Simulation summary

compound & system & theory & remark & isotropic ¹⁷O hyperfine coupling [MHz] & principal ¹⁷O hyperfine value (smallest in size) [MHz] & principal ¹⁷O hyperfine value (middle in size) [MHz] & principal ¹⁷O hyperfine value (largest in size) [MHz] \\
\hline
low-density amorphous InGaZnO$_{4}$ (4.75 g/cm³) & O atom (neighbours Ga at 1.80 Å (which has 4 O), In at 2.16 Å (5 O), In at 2.25 Å (4 O); 3.26 Å from the defect) at an O vacancy (charge +1; the missing O was bonded to 1 In and 2 Zn; nearest metals In at 1.9 Å, Zn at 2.4 Å, Zn at 2.7 Å, Ga at 3.2 Å and Ga at 3.4 Å) & LAK on r2SCAN geometries & not checked against measurements; a learned potential made the glass; this form is never the stable one in HSE06 & -65.2 & -54.8 & -55.4 & -85.4 \\